r2SCAN+rVV10 predicts that tricarbonyl(trimethylenemethane)ruthenium adsorbed on a full inhibitor layer of (3-aminopropyl)triethoxysilane (bound by APTES + H* → SiC7H18NO2* + C2H6O; 1.4 per nm²) on amorphous SiO2 surface bearing 4.1 OH groups per nm² (1.45 nm² cell) (remark: one patch of a glass that a learned potential made; the slab has a lower form) has a closest H···O contact, H of the molecule to O of the surface of 2.33 Å, a height of the precursor Ru atom above the topmost heavy atom of the undisturbed layer of 0.7 Å and a net Bader charge on the adsorbed molecule of -0.01 e.

r2SCAN+rVV10 gives bis(ethylcyclopentadienyl)ruthenium adsorbed on a full inhibitor layer of (dimethylamino)trimethylsilane (bound by SiMe3(NMe2) + H* → SiC3H9* + C2H7N; 3.4 per nm²), less one molecule per cell, on amorphous InGaZnO4 surface bearing 6.9 OH groups per nm² (1.16 nm² cell) (remark: one patch of a glass that a learned potential made; the slab has a lower form) a closest H···O contact, H of the molecule to O of the surface of 2.51 Å, a height of the precursor Ru atom above the topmost heavy atom of the undisturbed layer of 1.6 Å and a net Bader charge on the adsorbed molecule of 0.00 e.